Simulation summary

compound	symmetry	case	functional	remark	result
LiSc2Au	F-43m	-	r2SCAN meta-GGA	-	E_f -0.3 eV atom⁻¹
KReO4	I4_1/a	temperature: 300	Boltzmann equation in PET-MAD, on a structure that the potential relaxed and DFT didn't	-	direction-averaged lattice thermal conductivity at room temperature from the phonon BTE with a machine-learning interatomic potential 0.96 W/(m·K); MLIP-BTE lattice thermal conductivity κL in the best-conducting direction at room temperature 0.98 W/(m·K); lowest directional lattice thermal conductivity at room temperature from the Boltzmann transport equation with a machine-learning interatomic potential 0.93 W/(m·K); ratio of κL along the most conductive direction to that along the least conductive at room temperature (Boltzmann transport, ML interatomic potential) 1.05; orientation-averaged phonon thermal conductivity at room temperature excluding phonon-isotope scattering (BTE with MLIP force constants) 0.96 W/(m·K); MLIP-BTE average phonon linewidth normalized by frequency at room temperature 6.79 %
RbVTeO6	Ima2	-	r2SCAN+U	-	theoretical electronic band gap 2.4 eV
Cs4PbSnGe2	I-4	temperature: 300	Boltzmann equation in r2SCAN	-	mean fractional phonon linewidth at room temperature from r²SCAN Boltzmann transport calculations 8.26 %
CsSmSiS4	P2_12_12_1	-	HSEsol	-	ion-clamped dielectric constant 4.26; frequency of the lowest-lying optic mode at the zone centre 19 cm⁻¹; ω_max(Γ) with LO–TO splitting 597 cm⁻¹
ScGaNb2O8	P2	-	r2SCAN meta-GGA	-	bulk elastic modulus 195 GPa
Li3N2	Immm	-	r2SCAN meta-GGA	-	theoretical density 2.00 g/cc; signed distance to the hull of all other phases (positive above) 87 meV per atom; E_coh 3.19 eV atom⁻¹; N(EF) 0.21 per eV per atom
KGaAl2SnP4	P6_3mc	(11-21) slab	r2SCAN+rVV10	may be polar	surface energy per unit area 1.0 J/m²
PbSn3Se4	R3m	-	r2SCAN+rVV10	-	bulk elastic modulus 44 GPa
Al2AsP	P-4m2	-	r2SCANh	without LO-TO splitting	highest Γ-point phonon frequency 422 cm⁻¹
YBeTaO5	C2/c	-	r2SCANh	-	E_f -3.3 eV atom⁻¹
Li8TaNb7O24	R3	-	r2SCAN with independent particles and HSE06's gap, at 589 nm	-	birefringence Δn at 589 nm for a photon energy below the direct gap 0.097; refractive index at 589 nm (for photon energies below the direct gap) 2.20
BaCa4Se5	R-3m	temperature: 300, bands: hse06, carriers: holes, doping: 19	derived from HSE06 and from r2SCAN's bands fitted to HSE06's (with spin-orbit coupling)	-	theoretical band gap with SOC 2.53 eV
Sc3BC3	Cmcm	spin-orbit: if heavy	isotropic Eliashberg theory in r2SCAN	-	superconducting critical temperature Tc (isotropic Migdal–Eliashberg, r2SCAN, with any spin–orbit coupling correction) 0.0 K
NdAu2Al2	P4/nmm	-	r2SCAN meta-GGA	-	r2SCAN resistivity of a square wire of width 8 nm at room temperature 29.7 μΩ-cm
Cs5SnBi2P	P2_1/c	-	HSE06 hybrid DFT	-	theoretical electronic band gap 0.7 eV